gallium vacancy near the interface of Al2SiO5 with the (0001) surface of GaN, GaN (000-1) N-face against Al2SiO5, interface 2, 4.1 Å into GaN, site bonded to 4 N
functional: DFT-HSE06
remark: one site in one model; the defect moves or rebonds away from this site; not converged with the cell's size; this method missed its lab check
transition level above valence band of amorphous Al2SiO5 (+2/0): 2.11 eV
transition level below conduction band of amorphous Al2SiO5 (+2/0): 3.61 eV